Simulation summary

When Zr2Ir3Al2 (R-3m) (on the lattice of Zr2Ir3In2) is calculated with GGA-PBEsol, the computed band-gap energy is 0.0 eV.
When Ru₇Al intermetallic (Fm-3m) is calculated with GGA-PBEsol, the electron-phonon coupling strength λ is 0.836 and the electron mean free path λ (300 K) is 3.336 nm.
When HgPbS2 (Cm) is calculated with BEEF-vdW (remark: doubtful), the average electron effective mass is 0.38 m₀.
When RuPtAl₂ intermetallic (P4/mmm) is calculated with HSE, the electronic DOS in a window of about ±0.2 eV centered on the Fermi energy is 0.117 states/eV per atom.
We ran r²SCAN on ordered Sn₀.₂₅Ge₀.₇₅ (R3m) (+1% biaxial strain in the (0001) plane) and found that its electronic DOS in a window of about ±0.2 eV centered on the Fermi energy is 0.045 states/eV per atom, its energy relative to the unstrained structure is 2.205 meV atom⁻¹ and its mean biaxial stress (tension positive) is 1.350 GPa.
When BaCaTe2 (R-3m) is calculated with r²SCAN, the C33 is 57.21 GPa, the C44 is 27.54 GPa, the Poisson's ratio (Voigt–Reuss–Hill average) is 0.251, the longitudinal acoustic velocity (polycrystalline average) is 3.647 km/s, the polycrystalline shear wave velocity is 2.103 km/s and the elastic-constant Debye temperature T_D is 206.7 K.
We ran HSE on Cu4PtAl5 (P4/mmm) and found that its formation enthalpy is -0.4 eV/atom.
We ran HSE on the strontium bismuth selenide SrBi₂Se₆ (P-31m) and found that its computed band-gap energy is 0.0 eV.
We ran PET-MAD-S 1.6 (machine-learned potential) on the rubidium sodium zinc phosphide RbNaZn₂P₂ (P4mm) and found that its volume is 23 Å^3/atom.
We ran r²SCAN on VPd₃Au₂ intermetallic (Cmmm) (remark: not the ground state) and found that its volume is 16 Å^3/atom.
We ran HSE06+D3(BJ) on ScSiTe₃ (P-31m) and found that its average electron effective mass is 0.43 m₀.
When La₃YO₄F₄ (I4mm) is calculated with SevenNet-l3i5+D3(BJ) (machine-learned potential), the polycrystalline shear wave velocity is 2.742 km/s and the elastic-constant Debye temperature T_D is 367.5 K.